{"compound": "SiC", "space_group": "#186", "system": "Li interstitial at the C-core 90° basal Shockley partial dislocation, 4H polytype, Burgers vector 1/3⟨1-100⟩, line along ⟨11-20⟩, glide plane (0001), core structure: glide set, with the single-period reconstruction, one defect per 12.3 Å of line", "method": "HSE06 on r²SCAN geometries", "remark": "not checked against measurements", "most stable charge state (at the core, Fermi level at mid-gap) [e]": 1, "most stable charge state (in the bulk, Fermi level at mid-gap) [e]": 1, "transition level above the bulk valence band (+1/-1, at the core) [eV]": 2.10}